At the r²SCAN+rVV10//rev-vdW-DF2 level, *C6H6 + *O → *cyclo[CCHCHCHCHCH] + *OH on the (110) facet of Mo (remark: not checked against measurements) shows a reaction energy (each species adsorbed separately) of 1.23 eV.
At the RPBE//rev-vdW-DF2 level, the reaction Ru(dmpd)2* → Ru(dmpd)* + dmpd* on Ru(0001) (dmpd: 2,4-dimethylpentadienyl) (remark: this method puts whole depositions too far uphill) shows a reaction energy (each species adsorbed separately) of -2.02 eV.
According to optB88-vdW//rev-vdW-DF2, the reaction Al(CH3)3Cl* + Cu* → Al(CH3)2Cl* + Cu(CH3)* on Al-terminated θ-CuAl2(001) (remark: this method puts whole depositions too far uphill; the surface itself rearranges) has a reaction energy (each species adsorbed separately) of -0.31 eV.
According to ωB97M-V//r²SCAN+rVV10, the reaction aniline → NHPh* + H* (by N-H scission, opening one of the surface's Si-O bonds) on dehydrated surface of amorphous SiO2 bearing strained, exposed Si centers and 1.4 free OH groups per square nanometer (1.45 nm² supercell) (remark: not checked against measurements; one patch of a glass that a learned potential made; the slab has a lower form) has a reaction energy (from the separated reactants to the adsorbed products) of -2.02 eV.
At the RPBE//r²SCAN+rVV10 level, the reaction Ru(EtCp)2 → C14H17Ru* + H* (by C-H scission, with the H going to the surface's N; Ru(EtCp)2 = bis(ethylcyclopentadienyl)ruthenium) on clean (100) surface of TiN (1.16 nm² supercell) (remark: not checked against measurements) shows a reaction energy (from the separated reactants to the adsorbed products) of 1.93 eV.
At the PBE0-D3(BJ) on r²SCAN+rVV10 geometries level, the reaction Si-Si + H2 → Si-H + H-Si of one molecule with one Si-Si bond in a-SiC:H (42 at.% H, Si40C44H60) (cleaving one typical 2.28 Å bond, attacked Si center with 2 C and 2 Si ligands, leaving Si with 3 C and 1 Si, angles to the bond at the leaving atom 103°, 112° and 117°) (remark: the same calculation in r2SCAN+rVV10 missed its lab check on reaction energies; the glass is a bond-switching model) shows a reaction energy (from the free gas and the empty glass, negative if favourable) of 0.79 eV.
According to optB88-vdW//rev-vdW-DF2, the elementary step WCl5* + B* → WCl4* + BCl* on W(110) (remark: this method puts whole depositions too far uphill) has a reaction energy (each species adsorbed separately) of -0.33 eV.
According to rev-vdW-DF2//r²SCAN+rVV10, the reaction C (second layer) + Ge (top layer) → C (top layer) + Ge (second layer) (direct exchange between the top two layers; the two bonded atoms swap places directly, with no adatom or vacancy to help) on clean (001) surface of germanium with 2×1 periodicity (2.56 nm² surface cell) (remark: not checked against measurements) has a reaction energy of 0.03 eV.
At the optB88-vdW//rev-vdW-DF2 level, the reaction Rh(EtCp)(CO)2* → Rh(cyclo[C(CHCH3)CHCHCHCH])(CO)2* + H* on Rh(111) (remark: this method puts whole depositions too far uphill; a ligand is bound by another atom than usual) shows a reaction energy (each species adsorbed separately) of -0.56 eV.
At the rev-vdW-DF2 level, the reaction MoF5* + H* → MoF4* + HF* on Si-terminated hexagonal MoSi2(10-11) (remark: this method puts whole depositions too far uphill; the surface itself rearranges) shows a reaction energy (each species adsorbed separately) of 0.84 eV.
According to RPBE//rev-vdW-DF2, the reaction Al(CH3)3F* + RhF5* → Al(CH3)2F* + Rh(CH3)F5* on the Al/Rh-terminated RhAl(110) surface (remark: this method puts whole depositions too far uphill) has a reaction energy (each species adsorbed separately) of 0.25 eV.
At the r²SCAN+rVV10 level, the reaction [C2H3O2]* + Mo(PhEt)2 → [C2H3O2]Mo(PhEt)* + PhEt (Mo(PhEt)2 = bis(ethylbenzene)molybdenum) at a full inhibitor layer of acetic acid (bound by AcOH + NH2* → C2H3O2* + NH3; 4.3 per nm²), less one molecule per cell, on NH2/NH-terminated amorphous Si3N4 (4.3 NH2/nm², 4.3 NH/nm²) (1.16 nm² supercell) (remark: not checked against measurements; its edge-sharing tetrahedra may be unusually reactive; one patch of a glass that a learned potential made; the slab has a lower form) shows a reaction energy (from the separated reactants to the separated products) of 0.34 eV.
According to rev-vdW-DF2, the surface reaction SiHCl2* → SiHCl* + Cl* on the Si-terminated IrSi(011) surface (axes b < a < c) (remark: not checked against measurements) has a reaction energy (each species adsorbed separately) of -0.38 eV.
According to rev-vdW-DF2//r²SCAN+rVV10, the reaction SnH3* → SnH* + H2(g) (elimination from an adsorbed fragment; the group's H leaves with one of its own H atoms) at the two atoms of one dimer (Si-SnH3 and Si-H) on otherwise H-terminated Si(001)-(2×1) (2.36 nm² surface cell) (remark: not checked against measurements; the surface rearranged as it relaxed) has a reaction energy (to the separated products) of 0.45 eV, a reaction energy (to the adsorbed products, before desorption) of 0.39 eV and a desorption energy of the gaseous product of 0.07 eV.
According to r²SCAN+rVV10//rev-vdW-DF2, the dissociation of adsorbed CH3C(CH3)OH into adsorbed CH3C(CH2)OH and H on Ir(111) (remark: not checked against measurements) has a reaction energy (each species adsorbed separately) of -0.40 eV.